Calculated properties

Within DFT (r2SCAN), TcO(SO₄)·H₂O (space group P1̄, no. 2) is found to have a formation energy of -1.3 eV per atom.

Within DFT (r2SCAN), scandium fluoride (space group Pm3̄m, no. 221) is found to have an electronic permittivity by r2SCAN of 2.12.

Within r²SCAN+rVV10, cobalt oxyhydroxide (space group P2₁2₁2₁, no. 19) is found to have a density of 5.67 g/cm³ and a cohesive energy of 4.54 eV/atom. Experiment gives CoO2H (R-3m) a density of 4.6 g/cm³.

Within DFT (PBE), Ga₃Ir₂ScLu₂ (space group P6̄m2, no. 187) is found to have a theoretical band gap of 0.0 eV.